Simulation summary

Compound & Space group & Theory & E$_{form}$ [eV atom⁻¹] & lab value \\
\hline
PtTl$_{2}$ & I4/mcm, No. 140 & PET-OMat-S (machine-learned potential) & -0.07 & - \\
tetragonal SrHfO3 & I4/mcm & PBE & -3.38 & SrHfO3 (Pnma): formation enthalpy = -426.26 kcal/mol (298 K) \\